crystal, space group, system, functional, result
Cu3Se2Te2V, "Cmm2, no. 35", "(010) slab, outermost layer a half layer of Cu, subsurface Se", DFT (r2SCAN), surface energy 0.62 J/m2
copper hydrogen phosphate, "R-3, no. 148", "(02-21) slab, outermost layer O (out of CuO), subsurface H, 3 O, P, Cu (out of CuO), O, O, HPO, CuO, Cu, HPO, O, 2 O, 2 O, O, HPO, Cu, CuO, HPO, O, O and CuO", DFT (r2SCAN), surface energy 0.52 J/m2
CdMgSeTe, "R3m, no. 160", "F_Te defect, growth conditions giving the lowest defect formation energy", r²SCAN+rVV10 with HSE06 band edges, formation energy with Fermi level in mid gap 1.91 eV
CCl2N2Sr2, "C2/m, no. 12", S_Cl defect, r²SCAN with HSE06 band edges, transition level above valence band (+1/0) 0.28 eV; transition level below conduction band (+1/0) 5.19 eV; transition level above valence band (0/-1) 1.34 eV; transition level below conduction band (0/-1) 4.12 eV